Computed values

[HSE06 + transition-state theory with r2SCAN prefactors] an O vacancy in amorphous InGaZnO4 (cooled at 270 K/ps), 168-atom sample no. 3 (remark: a learned potential made the glass; not checked against measurements; corrected for the glass's own relaxation): activation energy of the defect's diffusivity (charge +2, 100 to 400 °C) = 1.33 eV, log10 of the diffusivity's Arrhenius prefactor in cm²/s (charge +2, 100 to 400 °C) = -1.8
[r2SCAN+rVV10//rev-vdW-DF2] splitting of CCHCCHCO* into co-products CHCCHC* and CO* on the (0001) face of ruthenium (remark: the same calculation in rev-vdW-DF2 missed its lab check): activation barrier from the adsorbed reactant = 0.99 eV
[r2SCAN+rVV10] α-cristobalite SiO2(101) with 4.9 single silanols per nm², N atom (in C9H27N3Sn; bonded to H, 2 C and Sn) of reacted Sn(iPr)(NMe2)3 (turned into C9H27N3Sn (with H2 from the slab, on O)), coverage 0.61 per nm² (remark: other products may be lower): bond length N-H = 1.02 Å, shortest bond length N-C = 1.47 Å, longest bond length N-C = 1.48 Å, bond length N-Sn = 2.30 Å, height above the adsorbate-free surface's top heavy atom = 1.6 Å
[r2SCAN+rVV10] a-HfO2 (6.7 OH/nm²), reaction O-H* + Hf(NMe2)4 → O-Hf(NMe2)3* + HNMe2 (Hf(NMe2)4 = tetrakis(dimethylamido)hafnium) at a full inhibitor layer of trichloro(propyl)silane (bound by Si(nPr)Cl3 + H* → SiC3H7Cl2* + HCl; 2.5 per nm²), lateral cell area: 1.19 nm² (remark: not checked against measurements; a surface atom is drawn up, over an unknown barrier; one patch of a glass that a learned potential made; other bonds change too; the separated products may be too high): reaction energy (from the separated reactants to the separated products) = -1.42 eV